Calculated properties

Within DFT-r2SCAN, the 20 O atoms (those within 4 Å of the defect) at an O vacancy holding two H (charge 0; as two H on metals; the missing O was bonded to 3 Ga; nearest metals Ga at 2.0 Å, Ga at 2.1 Å, Ga at 2.5 Å, Ga at 3.4 Å and In at 3.5 Å) in amorphous In-Ga mixed oxide with a molar In-to-Ga ratio of 1:5 (remark: not checked against measurements; a learned potential made the glass) is found to have a mean initial-state ΔEB(O 1s) relative to the same atoms with no defect of -0.09 eV.